Calculated properties

Within PBEsol, HfCo2NiSi5 (P3m1, #156) (uniaxial strain ε = -0.8% along [0001]) is found to have a cell volume per atom of 13.7 Å^3/atom.
Within PBEsol, PtNi3 (I4/mmm) (spins ferromagnetic) is found to have a N(E) within ~0.4 eV of EF of 1.498 states/eV per atom, a spin polarization near the Fermi level of -48.80 % and a maximum local spin moment of 0.659 μ_B.